- gas-phase reaction LaEt3 + NH3 → LaEt2(NH2) + C2H6: CCSD(T)//PBE0-D3(BJ) (remark: not checked against measurements; the reactants first form a complex; the barrier from the reactants' complex may be much higher) ΔH^‡ at 298 K for one step, referenced to isolated reactants -27.0 kJ mol⁻¹
- Cu2O(100) with 5.6 bridging OH per nm² (a model of copper's native oxide), reaction O-H* + Hf(MeCp)2Me(OMe) → O-Hf(MeCp)2(OMe)* + CH4 (Hf(MeCp)2Me(OMe) = methoxo(methyl)bis(methylcyclopentadienyl)hafnium), 1.43 nm² cell, gas at 10 Pa: transition-state theory on rev-vdW-DF2//r2SCAN+rVV10 (remark: this method missed its lab check on sticking probabilities; with estimated vibrations) log10 of the rate constant from the adsorbed state in s⁻¹ at 250 °C 3.5